{"formula": "(001)-oriented ferroelectric PbTiO3 film (P4mm) sandwiched between short-circuited iridium-terminated IrAl(001) electrodes", "case": "16 cation planes thick, ending in TiO2 below and PbO above, CsCl-type IrAl strained to fit the film, abrupt single-domain model, polarized away from the top interface, planes counted from the interface that the polarization points away from", "xc": "r2SCAN+rVV10", "remark": "not checked against measurements; the electrode is strained by up to 8.3%", "cation ⟨q_Bader⟩ in cation layer 1 [e]": 1.38, "cation ⟨q_Bader⟩ in cation layer 2 [e]": 2.28, "cation ⟨q_Bader⟩ in cation layer 3 [e]": 1.43, "cation ⟨q_Bader⟩ in cation layer 4 [e]": 2.30, "cation ⟨q_Bader⟩ in cation layer 5 [e]": 1.43, "cation ⟨q_Bader⟩ in cation layer 6 [e]": 2.30}
{"formula": "tetragonal WSi2", "xc": "rev-vdW-DF2", "maximum phonon frequency without LO-TO splitting [cm^-1]": 447, "zero-point vibrational energy [eV atom⁻¹]": 0.050, "lattice vibrational entropy at T = 298 K per mol of formula units [J/(mol K)]": 67.0}
{"formula": "β-Si3N4(0001), surface coverage 6.0 NH2 nm⁻² and 6.0 NH nm⁻²", "case": "reaction N-H* + MgCp2 → N-Mg(C5H5)* + CpH (first ligand exchange), 1.50 nm² supercell", "xc": "HSE06-D3(BJ)//r2SCAN+rVV10", "remark": "r2SCAN+rVV10 missed its lab check on barriers; a higher saddle may lie on the way; includes a rearrangement after desorption", "effective energy barrier including the desorption step (largest climb from any state to any later state) [eV]": 1.45}
{"formula": "WF6 adsorbed on bare wurtzite ZnO(10-10)", "case": "coverage 0.75 per nm², intact", "xc": "rev-vdW-DF2//r2SCAN+rVV10", "remark": "not checked against measurements; a bond of the surface opens", "adsorption energy E_ads (negative = exothermic) [eV]": -1.55}